Simulation summary

Crystal & Space group & Case & Functional & Remark & Energy of substitution [eV] \\
\hline
Ti2NbSi2C5 & P3m1 & N dopant on a C site (next to 3 Si and 1 Ti), 1 in 15 & r2SCAN meta-GGA & - & -1.14 \\
Sc2SeS & P63/mmc & Br dopant on a Se site, 1 in 8 & HSE06 hybrid DFT & - & 1.58 \\
In6As5Sb & C2 & Hg substituting for In (next to 4 As), 1 in 24 & MACE-MPA-0 (machine-learned potential) & - & 0.68 \\
Pt2Mo & Cmcm & W dopant on a Mo site, 1 in 12 & r2SCAN+SOC & doubtful: it includes the strain energy of another functional's geometry & 0.12 \\